First-principles data

## C13H14O5 in P21, monoclinic
r2SCAN+rVV10 results
number of 2p electrons per carbon atom in filled states: 2.7
mean energy of the filled carbon 2p states measured from the valence band edge: -5.04 eV
number of 1s electrons per hydrogen atom in filled states: 0.7
mean energy of the filled hydrogen 1s states measured from the valence band edge: -5.56 eV
number of 2p electrons per oxygen atom in filled states: 4.6
mean energy of the filled oxygen 2p states measured from the valence band edge: -3.75 eV